Simulation summary

t-phase HfO2 (space group P42/nmc) (pinned to the (101) surface mesh of the polar phase at -1% biaxial strain, own lowest-energy film orientation) was studied in r2SCAN meta-GGA (remark: the same calculation in r2SCAN+rVV10 missed its lab check), where its relative energy (polar Pca2_1 film = 0) equals 86.5 meV per formula unit.